[RPBE on r²SCAN+rVV10 geometries] ferroelectric orthorhombic (Pca2_1) Hf0.5Zr0.5O2(001) sandwiched between short-circuited Si-terminated CoSi2(001) electrodes, 8 cation planes thick, ordered alloy, fluorite-type CoSi2 strained to fit the film, abrupt single-domain model, polarization counted from cubic fluorite, with 1/2 F added for each outermost cation at its top interface (remark: not checked against measurements; the electrode is strained by up to 5.1%; an electrode reconstructed; such voltages were far off in lab checks, mostly with the wrong sign): top-minus-bottom electron barrier asymmetry at D = 0, expressed as a voltage = -0.01 V
[TASK on r²SCAN+rVV10 geometries] tetragonal PbTiO3(001) thin film (space group P4mm) with rhodium (001) top and bottom electrodes shorted together, 16 cation planes thick, ending in TiO2 below and PbO above, fcc Rh strained to fit the film, abrupt single-domain model (remark: not checked against measurements; carriers spilled into the film in r2SCAN+rVV10, so barriers and fields reflect a pinned band edge, not the interface; such voltages were far off in lab checks, mostly with the wrong sign): top-minus-bottom electron barrier asymmetry at D = 0, expressed as a voltage = 0.88 V
[r²SCAN+rVV10] shorted capacitor of polar (Pca21) Hf0.5Zr0.5O2 (001) on Ti-ended TiN(111) and under Ta(110), 8 cation planes thick, ordered alloy, rock-salt TiN and bcc Ta strained to fit the film, abrupt single-domain model, polarization counted from cubic fluorite (remark: not checked against measurements; such voltages were far off in lab checks, mostly with the wrong sign): top-minus-bottom electron barrier asymmetry at D = 0, expressed as a voltage = 0.68 V
[r²SCAN+rVV10] (001)-oriented polar orthorhombic ZrO2 (space group Pca2_1) between short-circuited (110)-oriented tungsten electrodes, 8 cation planes thick, bcc W strained to fit the film, abrupt single-domain model, polarization counted from cubic fluorite, with 1 O added for each outermost cation at its top interface (remark: not checked against measurements; such voltages were far off in lab checks, mostly with the wrong sign): top-minus-bottom electron barrier asymmetry at D = 0, expressed as a voltage = -0.13 V